DFT results

- ordered Si0.5Ge0.5O2 (space group C2221): r²SCAN hole eff. mass (directional harmonic avg.) 2.592 m_0, mixing energy relative to SiO2 and GeO2 in the P212121 structure 13.28 meV per atom
- LaBi3In4O12 (space group Pm): r²SCAN (remark: doubtful) hole eff. mass (directional harmonic avg.) 3.909 m_0
- ZnIn2Se2S2 (space group Cmm2): HSE hole eff. mass (directional harmonic avg.) 0.412 m_0, mixing energy relative to ZnIn2Se4 and ZnIn2S4 in the P-42m structure 3.682 meV per atom
- Zn4SnSi3P8 (space group C2): GGA-PBEsol hole eff. mass (directional harmonic avg.) 0.322 m_0, mixing energy relative to ZnSnP2 and ZnSiP2 in the I-42d structure 13 meV per atom
- ordered In0.5Al0.5S (space group Pnma): HSE hole eff. mass (directional harmonic avg.) 0.422 m_0
- RaPtBr3Cl3 (space group Cm): GGA-PBEsol hole eff. mass (directional harmonic avg.) 1.480 m_0, mixing energy relative to RaPtCl6 and RaPtBr6 in the R-3m structure 7.614 meV per atom
- ordered In0.4Al0.6Sb (space group Imm2): rev-vdW-DF2 hole eff. mass (directional harmonic avg.) 0.284 m_0
- SrMgBiI (space group R-3m): HLE17 hole eff. mass (directional harmonic avg.) 0.403 m_0
- Bi4O7 (space group P-1): GGA-PBEsol hole eff. mass (directional harmonic avg.) 1.921 m_0, median optical transition energy E_med 5.198 eV
- Ga2TeSe4 (space group I4/m): GGA-PBEsol hole eff. mass (directional harmonic avg.) 0.894 m_0, GH 21.17 GPa, E_VRH 48.67 GPa, elastic stiffness constant C11 51.64 GPa, elastic stiffness constant C12 -4.46 GPa, elastic stiffness constant C13 10.88 GPa
- CsNaCdO2 (space group C2/c): r²SCAN hole eff. mass (directional harmonic avg.) 1.594 m_0
- Al4In2PSb5 (space group Aem2): GGA-PBEsol hole eff. mass (directional harmonic avg.) 0.139 m_0, mixing energy relative to In6PSb5 and Al6PSb5 in the Pmm2 structure 2.708 meV per atom
- NaLi2Au3C6 (space group R32): TASK hole eff. mass (directional harmonic avg.) 0.915 m_0
- ThOPo (space group P4/nmm): LDA hole eff. mass (directional harmonic avg.) 0.281 m_0
- Rb2SrZn2Se2S2 (space group Cm): HLE16 (remark: doubtful) hole eff. mass (directional harmonic avg.) 1.398 m_0
- Ta2SbO7F (space group Cmmm): SCAN+rVV10 hole eff. mass (directional harmonic avg.) 2.151 m_0